Computed values

Formula, Symmetry, System, Method, Remark, Result
bare 4H-SiC(11-20), -, "Cl atom (bonded to Hf, and to Si of the surface; one of 2 alike) of intact adsorbed HfCl4, coverage 0.93 per nm²", PBEsol ΔSCF on r²SCAN+rVV10 geometries, "its lab check passed, but had no case like this", "Cl 2p3/2 binding energy (referenced to the vacuum level of the adsorbate-free surface, calibrated to one measured line) 205.25 eV"
a-La2Si2O7, -, "reaction Si-O + NH3 → Si-NH2 + H-O of one molecule with one Si-O bond, at a representative 1.61 Å Si–O bond, with the attacked Si coordinated by 4 O, and the leaving O by 1 Si and 2 La at 95° and 139° to that bond", rev-vdW-DF2 on r²SCAN+rVV10 geometries, "barely checked against measurements; a learned potential made the glass; other bonds change too; probably about 0.2 eV too low, to judge by coupled cluster on molecules; the search is unsure in glasses with a metal; the attacked bond doesn't fully break", saddle-point energy (isolated molecule + pristine glass taken as zero) 2.29 eV
reduced-density amorphous InGaZnO4 (ρ = 4.75 g cm⁻³), -, "O atom (bonded to 1 In, 1 Ga and 1 Zn; to 1 In, 1 Ga and 2 Zn without the defect; 1.49 Å from the defect) at an O vacancy with one H 4.3 Å away (charge +1; as H on metal; the missing O was bonded to 2 In and 1 Ga; the metals nearest to the vacant site are Ga at 1.9 Å, In at 2.4 Å, In at 2.9 Å, Zn at 3.3 Å and Zn at 4.0 Å)", r2SCAN, "not checked against measurements; a learned potential made the glass; without the cell's charged background, about 0.2 eV higher per unit of positive charge; with the core hole its sign may differ", initial-state contribution to the O 1s binding energy shift from the average over O atoms in the defect-free film 0.20 eV; initial-state ΔBE(O 1s) vs. the same atom without the defect 0.35 eV
reaction Rh(cod)(Cp)* → Rh(cyclo[CCH2CH2CHCHCH2CH2CH])(Cp)* + H* on Rh(211) precovered with 1.1 (Cp) per nm², -, "1.78 nm² cell, cod: 1,5-cyclooctadiene", harmonic transition-state theory on r²SCAN+rVV10//rev-vdW-DF2, "the same calculation in rev-vdW-DF2 missed its lab check on clean surfaces' barriers; an adsorbate's ring lies on the surface, and has nearly left its metal; the slab's lower magnetic state isn't used; may be too fast, as any rise to the separated fragments isn't counted", log10(kf/s⁻¹) at 200 °C 6.1; log10(kf/s⁻¹) at 300 °C 7.3; log10(kf/s⁻¹) at 400 °C 8.1
amorphous gallium zinc oxide with an atomic Ga:Zn ratio of 1:2, -, "Zn atom (neighbours O at 1.94, 2.00, 2.05, 2.19 and 2.25 Å; nearest metal Ga at 2.75 Å; 4.49 Å from the defect) at an O vacancy (charge +1; the missing O was bonded to 2 Ga and 1 Zn; nearest metals Zn at 1.4 Å, Ga at 2.1 Å, Ga at 2.5 Å, Ga at 2.7 Å and Ga at 3.3 Å)", LAK on r²SCAN geometries, not checked against measurements; a learned potential made the glass; the isotropic part lacks core polarization; this form is never the stable one in HSE06, Fermi contact term a_iso for ⁶⁷Zn 10.9 MHz; principal ⁶⁷Zn hyperfine coupling constant of smallest magnitude 10.1 MHz; intermediate-magnitude ⁶⁷Zn A-tensor principal component 10.5 MHz; largest-magnitude ⁶⁷Zn A-tensor principal component 12.1 MHz
amorphous In-Ga-Zn oxide (In:Ga:Zn = 10:1:1), -, "O atom (bonded to 3 In and 1 Zn; 3.68 Å from the defect) at interstitial H (charge +1; as a hydroxyl; nearest metals In at 2.8 Å, Zn at 2.8 Å, In at 2.9 Å, Ga at 3.4 Å and In at 3.7 Å)", r2SCAN, such values missed their lab check; a learned potential made the glass; includes a lasting rearrangement of the glass, ¹⁷O quadrupolar coupling constant C_Q 1.53 MHz; EFG asymmetry parameter η 0.41
an O vacancy with added S near the interface of amorphous HfO2 on amorphous SiO2, -, 0.3 Å into the amorphous HfO2 from interface 1, HISS, one site in one model; a metastable level in HSE06; the same calculation in HSE06 missed its lab check, (+1/0) charge transition level above the VBM of amorphous HfO2 1.38 eV
tetragonal Pb0.667Sr0.333TiO3 with a 180° domain wall parallel to (100), -, "1 random config., N_sites = 180", r²SCAN on r²SCAN+rVV10 geometries, not checked against measurements; its three steps pass no Sr, mean energy barrier for one-step propagation of a planar domain wall 31 mJ/m²
first transition state in the aqueous cleavage of the Si-N bond of Si(OPO(OH)2)(OH)2-NHSiH3 (a cluster model of nitride in phosphoric acid) by H2F3⁻, -, "3 further explicit waters, etchant at 1 mol/L, associative path; at this point: Si-F forms and H transfer", ωB97M-V/SMD//B3LYP-D4, -, Wiberg bond index (WBI) for the Si-N bond to the departing group 0.52; intrinsic atomic orbital (IAO) charge on the Si center 1.89 e; intrinsic atomic orbital (IAO) charge of the departing nitrogen -0.96 e; Wiberg bond order of the Si–F bond being formed 0.17
BaTiO3 (barium titanium oxide), P4mm, "tetragonal perovskite, shear loading on (011) toward [100] with all other stresses fully relaxed", RPBE, "in r2SCAN the structure is unstable, or nearly so, even before it's strained", shear component of the Cauchy stress at an imposed shear strain of 1.4% 0.24 GPa
solid Fe2(C4H8Se2)(CO)6 (C4H8Se2 has SMILES CC(C[Se-])C[Se-]), -, "molecular crystal, space group Pnma, Z = 4", rev-vdW-DF2, -, mean Fe-C bond length 1.766 angstrom; mean Fe-Se bond length 2.391 angstrom; average bridged Fe–Fe distance 2.538 angstrom; smallest intermolecular O–C separation 3.08 angstrom; smallest intermolecular O–H separation 2.62 angstrom; shortest O···O contact between neighboring molecules 2.94 angstrom
WSi2 (tungsten silicide), I4/mmm, W–vacancy pair on the Si sublattice, PBEsol, the same calculation in r2SCAN missed its lab check on diffusion in compounds; may not be converged with the cell's size, "Q⊥c (formation plus migration), stoichiometric crystal at 300 °C 6.35 eV"